| compound | system | functional | remark | net areal density of Nb atoms added per cycle at 300 °C [atoms/nm²] | net areal density of Si atoms added per cycle at 300 °C [atoms/nm²] | net areal density of Nb atoms added per cycle at 400 °C [atoms/nm²] | net areal density of Si atoms added per cycle at 400 °C [atoms/nm²] |
|---|---|---|---|---|---|---|---|
| NbSi$_2$ thermal ALD with alternating NbI$_5$ and SiH$_2$Cl$_2$ pulses, NbI$_5$ first, on Si-terminated NbSi$_2$(10$\bar{1}$2) | doses: 10 Pa for 2 s then 100 Pa for 10 s, with 5 s purges | a mean-field microkinetic model on optB88-vdW//rev-vdW-DF2 (worse than guessing on published processes) | this model missed its lab check; saturation is unsure, as dense layers rebuild the surface; etching; that may be false, as this functional puts deposition too far uphill; the amount may depend on the film's assumed reach | -5.0 | -10 | -5.0 | -10 |